DFT results

Cd2Zn3Se2Te3 in Cm, No. 8, (010) surface plane, 8.6 Å thick layer; HSE; surface formation energy: 0.27 J/m^2